Simulation summary

4H-silicon carbide, vanadium-on-Si substitution paired with a vacant Si site, 4H polytype, charge -2, spin 1/2, on the hexagonal site of Si and the quasi-cubic site of Si, about C1 symmetry, nucleus: Si with 4 C at 1.83 to 1.91 Å, 1.83 Å from the atom with the most spin, the lower in isotropic coupling's size of 2 such / PBEsol on HSE06 geometries (remark: the ground state is unsure) / integrated spin magnetization in the atom's Voronoi volume 0.008 electrons
the reaction Rh(hfac)(CO)2* → Rh(CO)2* + hfac* on Rh(211) precovered with 5.6 CO per nm², 1.78 nm² cell, hfac: hexafluoroacetylacetonate / r2SCAN+rVV10//rev-vdW-DF2 (remark: the same calculation in rev-vdW-DF2 missed its lab check on clean surfaces' barriers; the barrier may be too high, as the path starts above the reactants' lowest state; DFT didn't follow the whole path; the slab's lower magnetic state isn't used) / activation barrier relative to the adsorbed reactant 1.32 eV / transition-state energy referenced to the vapor-phase reactant -2.00 eV
one F atom on free-standing graphene with a six-atom hole (one ring) whose 6 rim atoms are replaced by O, at the transition state for passing through / HSE06-D3(BJ) on r2SCAN+rVV10 geometries (remark: an electronic state is unsure; the spin state depends on the k-mesh) / total magnetic moment μ_tot (spin contribution) 0.39 μ_B
clean Si(001)-2x1, Sb top layer, neutral S atom on Si's site, 2.36 nm² cell / r2SCAN+rVV10 (remark: this method missed its lab check; may include the trapping of the dopant's carrier) / ΔE(9→4) under a dimer row, negative when favorable 0.05 eV / ΔE_seg (L9 → L6), <0 favourable -0.03 eV
chlorinated α-Al2O3(0001) (terminal Cl: 5.1 per nm², bridging OH: 5.1 per nm²), reaction O-H* + SiH2(NEt2)2 → O-SiH2(NEt2)* + HNEt2 (first ligand exchange), 1.37 nm² cell / ωB97M-V//r2SCAN+rVV10 (remark: r2SCAN+rVV10 missed its lab check on barriers) / kinetic barrier, largest minimum-to-TS energy rise 2.27 eV / transition-state energy relative to the separated reactants 0.29 eV / reverse reaction barrier measured from an intermediate 2.44 eV
MoF5(a) → MoF4(a) + F(a) on Si-terminated Mo3Si(110) predosed to a coverage of 14.8 H atoms/nm², 1.35 nm² cell / rev-vdW-DF2 (remark: this method missed its lab check on clean surfaces' barriers; the layer rearranges into a higher form than its reference, and a lower one may exist; it may split as it lands; further bonds break past the saddle) / activation barrier relative to the adsorbed reactant 0.41 eV
missing O atom with N added, near the boundary of amorphous SiO2 on amorphous InGaZnO4 (model 2), 2.3 Å into the amorphous InGaZnO4 from interface 1 / HSE06 (remark: one site in one model) / total spin magnetic moment (q = +4) 1 μ_B / length of the shortest bond formed by the N atom, with O, charge state +4 1.313 Å / IAO charge of the N atom, charge state +4 0.01 e / Hirshfeld spin population of the most spin-polarized atom, N, charge state +4 0.40 μ_B
otherwise H-covered InN(0001), reaction SiH4(g) + NH2* → NH(SiH3)* + H2(g) (exchange with a surface group; the molecule's Si atom gives one of its own H atoms to the leaving group, and takes the surface's) at a surface In atom, H on three top atoms in four, a neighbouring In bears H, 1.30 nm² cell / r2SCAN+rVV10 (remark: not checked against measurements; the surface rearranged as it relaxed) / energy of the separated products relative to the separated reactants -0.29 eV
Al(N(CH3)2)2Cl on Al/Ru-terminated RuAl(110) / detailed balance with unit sticking on optB88-vdW//rev-vdW-DF2 (remark: the same calculation in rev-vdW-DF2 missed its lab check on binding energies) / log10(kd/s⁻¹) for desorption at 200 °C -11.3 / log10(kd/s⁻¹) for desorption at 300 °C -5.9 / log10(kd/s⁻¹) for desorption at 400 °C -2.2
one additional O atom incorporated in an amorphous NbN matrix, mean over cells, most stable site half filled in equilibrium with ideal triplet O2 gas / PBEsol on rescaled r2SCAN geometries (remark: not checked against measurements; a most stable site has a host atom moved to another place, and a lower one may have been missed; a cell of the glass isn't fully settled; a learned potential made the glass) / log10 of the gas pressure in bar at 25 °C -124.3 / log10 of the gas pressure in bar at 100 °C -97.5 / log10 of the gas pressure in bar at 400 °C -50.0
zinc-blende gallium arsenide (No. 216), N-on-As substitution paired with a S-on-As substitution, charge +1, Cs symmetry / PBEsol at r2SCAN's lattice (remark: the cell may be too small) / N–Ga separation averaged over 4 neighbours of the defect's nitrogen atom (64-site supercell, single-k-point sampling) 2.073 Å / S–Ga separation averaged over 3 neighbours of the defect's sulfur atom (64-site supercell, single-k-point sampling) 2.471 Å
gas-phase TS for protolytic formation of TaH2Br3 from TaHBr4 and H2 with release of HBr, singlet path / ωB97X-D3(BJ) / distance between the Ta and Br atoms of the bond being broken 2.91 Å / Ta–Br Mayer BO (bond being broken) 0.39 / H···H distance (breaking bond) 1.48 Å / H-H Mayer bond order (breaking bond) 0.07 / r_Ta–H (forming bond) 1.78 Å / MBO(Ta···H) for the bond being formed 0.84
(101) face of α-cristobalite (SiO2) bearing 4.9 single silanols (≡Si–OH) per square nanometre, reaction O-GaEt2* + H → O-GaEt(CH2CH2)* + H2 (hydrogen abstraction by a radical; following O-H* + GaEt3 → O-GaEt2* + C2H6; the grafted Ga is bonded to one O and one OH of the surface), 1.63 nm² cell / r2SCAN+rVV10 / highest occupied level of the slab relative to the vacuum level after the reaction and removal of any gaseous product -4.23 eV / E_LUMO of the reacted slab vs. vacuum (any gas-phase product removed) -1.68 eV / net change over the step in the simulation cell's out-of-plane dipole (positive outwards, initial surface to final surface, any gas-phase product removed) -0.02 e Å
surface reaction SiH2I2* → SiH2I* + I* on silicon-terminated NbSi2(10-12) precovered with 3.9 N(CH3)2/nm², 1.53 nm² cell / rev-vdW-DF2 (remark: this method missed its lab check on clean surfaces' barriers; the layer rearranges into a higher form than its reference, and a lower one may exist; only an estimate, as no saddle converged) / reverse barrier referenced to the products adsorbed separately 1.82 eV
hydroxylated monoclinic HfO2(-111), with 2.3 terminal OH and 2.3 bridging OH per nm², gain peak (mostly the O-H stretch of hydrogen-bonded OH bonded to two Hf; the highest in wavenumber of 3 such) in the infrared difference spectrum (after less before, reacting groups only, field normal to the surface, 20 cm-1 line width) of the step O-H* + TaCl5 → O-TaCl4* + HCl, 1.3 nm² cell / r2SCAN+rVV10 (remark: such values missed their lab check in r2SCAN+rVV10; the product may have lower forms) / harm. freq. 3390 cm⁻¹
a-InGaZnO (In:Ga:Zn = 4:1:1), O atom (bonded to 4 In; 3.55 Å from the defect) at an O vacancy (charge 0; the missing O was bonded to 4 In; nearest metals In at 1.9 Å, In at 2.2 Å, In at 2.3 Å, In at 2.7 Å and In at 3.9 Å) / LAK on r2SCAN geometries (remark: such values missed their lab check; a learned potential made the glass) / oxygen-17 quadrupolar coupling C_Q 2.47 MHz
(2×2)-O/Ru(0001) (0.25 ML, hcp hollow), C atom (bonded to 3 H and N) of intact adsorbed MeNH2, coverage 0.99 per nm² / RPBE ΔSCF on r2SCAN+rVV10 geometries (remark: its lab check passed, but had no case like this) / BE(C 1s) relative to the Fermi edge with single-line experimental calibration 285.69 eV
hydroxyl-terminated bixbyite In2O3(111) with 3.4 bridging OH groups per square nanometer, Ti atom (in C9H21O3Ti; bonded to 3 O, and to O of the surface) of the adsorbed product of the step O-H* + Ti(OiPr)4 → O-Ti(OiPr)3* + iPrOH, coverage 0.56 per nm² / HSE06 ΔSCF on r2SCAN+rVV10 geometries (remark: its lab check passed, but had no case like this; its calibration, in a metal, may not carry over; the product may have lower forms; less sure for a transition metal in a compound) / Ti 2p3/2 core ionization energy (relative to the vacuum level of the surface with no adsorbate, calibrated using one experimental peak) 461.60 eV
amorphous In-Ga oxide (In:Ga = 1:5), Ga atom (bonded to 4 O at 1.82 to 1.90 Å) (the lower in coupling of 2 such), defect-free, quenched sample 7 / r2SCAN with semicore states (remark: such values missed their lab check; a learned potential made the glass) / ⁷¹Ga quadrupole coupling constant (C_Q) 23.6 MHz
Cd-doped wurtzite ZnS with Cd on 33.3% of cation sites, stress-free, one quasi-random Zn32Cd16S48 cell, single domain / HSE06 (remark: not checked against measurements) / piezoelectric tensor component e33 0.25 C/m² / piezoelectric tensor component e31 -0.16 C/m² / piezoelectric tensor component e15 -0.12 C/m² / effective thin-film piezoelectric coefficient e31,f -0.25 C/m²
splitting of surface-bound CH3OH into surface-bound CH2OH and H on the iridium (111) surface already carrying 1.9 cyclopentadienyl ligands per square nanometer, 1.61 nm² cell / harmonic transition-state theory on r2SCAN+rVV10//rev-vdW-DF2 (remark: the same calculation in rev-vdW-DF2 missed its lab check on clean surfaces' barriers; the layer has a lower arrangement that the search missed; any barrier to entering the layer is left out) / log10 of the probability of reaction per impinging gas molecule at 300 °C, provided the layer does not block it -3.3
a-InGaZnO (In:Ga:Zn = 1:2:1), In atom (bonded to 5 O; 3.75 Å from the defect) at an O vacancy (charge 0; the missing O was bonded to 2 In and 1 Ga; nearest metals Zn at 1.5 Å, Ga at 1.8 Å, In at 2.2 Å, In at 2.4 Å and In at 3.7 Å) / r²SCAN (remark: such values missed their lab check, which had only other elements; a learned potential made the glass) / C_Q (e²qQ/h) of ¹¹⁵In -181 MHz / electric-field-gradient (EFG) asymmetry η 0.34
w-aluminum nitride, S-on-N substitution paired with a vacant Al site, charge +1, spin 3/2, about Cs symmetry, nucleus: S with 3 Al at 2.26 to 2.30 Å, part of the defect, 2.93 Å from the atom with the most spin / DD-PBE0 on HSE06 geometries (remark: the ground state is unsure) / ³³S NQCC -3.93 MHz / integrated spin magnetization in the atom's Voronoi volume 0.154 electrons
B4 zinc oxide, S-on-O substitution paired with a vacant Zn site, charge -1, spin 1/2, about Cs symmetry, nucleus: O with 4 Zn at 1.96 to 1.98 Å, 3.48 Å from the atom with the most spin, mean of 2 alike / DD-PBE0 on HSE06 geometries (remark: this charge is never the stable one) / ¹⁷O A_iso -2.45 MHz / ¹⁷O anisotropic hfi parameter (A∥ − a)/2 -2.72 MHz / ¹⁷O CQ -0.48 MHz / integrated spin magnetization in the atom's Voronoi volume 0.015 electrons
amorphous In-Ga-Zn oxide (In:Ga:Zn = 1:4:1), O atom (bonded to 1 In and 3 Ga; 3.50 Å from the defect) at an O vacancy holding two H (charge +2; as one H on metal and a hydroxyl; the missing O was bonded to 2 Ga and 1 Zn; nearest metals Ga at 1.8 Å, Ga at 1.9 Å, Zn at 2.6 Å, Ga at 2.9 Å and Ga at 3.7 Å) / LAK on r2SCAN geometries (remark: such values missed their lab check; a learned potential made the glass) / oxygen-17 quadrupolar coupling C_Q 2.31 MHz
Ti-doped t-ZrO2 (P42/nmc, 12.5% Ti on cation sites), clamped to the polar phase's (111) plane at -2% biaxial strain, in its own lowest orientation, one quasi-random Zr28Ti4O64 cell / HSE06 on r2SCAN+rVV10 geometries (remark: the same calculation in r2SCAN+rVV10 missed its lab check; the tetragonal cell is distorted, and is tetragonal only on average) / film energy relative to the polar orthorhombic phase (Pca2_1) film -23.2 meV per formula unit
SiO2/4H-SiC(1-100), Si dangling bond (backed by three C) with added H (charge +1; spin moment 1 μB; 0.5 Å into the amorphous SiO2 from the interface; nearest its centre are H at 0.7 Å, Si at 0.7 Å and O at 2.0 Å) in a stack / PBEsol on HSE06 geometries (remark: atoms' shifts narrowly missed their lab check; one small model of the interface; the defect has rebonded away from its first site) / initial-state shift in the 1s binding energy of one oxygen atom caused by the defect centered 2.9 Å away 1.02 eV / initial-state shift in the 1s binding energy of one oxygen atom caused by the defect centered 3.0 Å away 0.51 eV / initial-state shift in the 1s binding energy of one carbon atom caused by the defect centered 3.1 Å away 1.46 eV / initial-state shift in the 2p binding energy of one silicon atom caused by the defect centered 3.1 Å away 1.43 eV / initial-state shift in the 1s binding energy of one oxygen atom caused by the defect centered 3.2 Å away 0.46 eV / initial-state ΔBE(Si 2p) due to the defect (single atom, lower ΔBE of 2 site types 3.3 Å from defect center) 0.47 eV
amorphous InGaZnO4 generated with a cooling rate of 3 K/ps, O atom (bonded to 2 In and 1 Ga; 2.79 Å from the defect) at an O vacancy (charge 0; the missing O was bonded to 2 In and 1 Ga; nearest metals In at 1.4 Å, In at 2.3 Å, Ga at 2.4 Å, In at 3.1 Å and Zn at 3.2 Å) / r²SCAN (remark: such values missed their lab check; a learned potential made the glass) / oxygen-17 quadrupolar coupling C_Q 5.13 MHz / electric-field-gradient (EFG) asymmetry η 0.20
pre-reactive complex for the protonolysis reaction Nb(CH3)3Cl2 + CH3OH → Nb(CH3O)(CH3)2Cl2 + CH4 in the gas phase, singlet / ωB97M-V//ωB97X-D3(BJ) (remark: not checked against measurements) / H_rel (298 K, separated reactants as zero) -29.1 kJ mol⁻¹
H-saturated diamond(100)-(2×1) (one H per dimer atom) bearing 4.0 adsorbed HCl per nm², removal of one surface atom as CH2(g), 1.01 nm² cell / rev-vdW-DF2//r2SCAN+rVV10 (remark: not checked against measurements; a rebuilt layer, which a real surface needn't reach; an upper bound) / lowest removal energy found among the sites, with any ligands supplied by the surface 6.00 eV
amorphous indium gallium oxide with an atomic In:Ga ratio of 1:2, Ga atom (bonded to 4 O; 1.89 Å from the defect) at an O vacancy (charge +2; the missing O was bonded to 3 Ga; nearest metals Ga at 1.9 Å, Ga at 2.1 Å, Ga at 2.4 Å, Ga at 3.1 Å and In at 3.3 Å) / r²SCAN (remark: not checked against measurements; a learned potential made the glass; without the cell's charged background, about 0.2 eV higher per unit of positive charge; with the core hole its sign may differ) / initial-state ΔBE(Ga 1s) vs. the Ga mean in the defect-free film 0.41 eV / initial-state ΔBE(Ga 1s) vs. the same atom without the defect 0.23 eV
TiN(100) (clean surface), surface Ti atom (bonded to 5 N, and to Cl of the adsorbate; 0.1 Å below the adsorbate-free surface's top heavy atom; one of 2 alike) beside intact adsorbed SiCl2, coverage 0.86 per nm² / RPBE ΔSCF on r2SCAN+rVV10 geometries (remark: its lab check passed, but had no case like this; its calibration, in a metal, may not carry over) / BE(Ti 2p3/2) relative to the Fermi edge with single-line experimental calibration 454.76 eV